Computed values

TASK run on near-interface oxygen vacancy in a-HfO₂/a-InGa₃Zn₂O₈, site in the amorphous InGa₃Zn₂O₈ film, 6.3 Å off interface 1, bonds to 2 gallium and 1 indium (remark: one site in one model; shallow levels aren't counted; a nearby site is lower; a lower state of another sort isn't counted; a lower structure may be missing) finished: stable charge with the Fermi level at the VBM of amorphous InGa3Zn2O8 = 2 e, stable charge with the Fermi level at the CBM of amorphous InGa3Zn2O8 = 0.00 e